We ran r2SCAN on In3ScO6 (R-3) and found that its static k value is 13.4.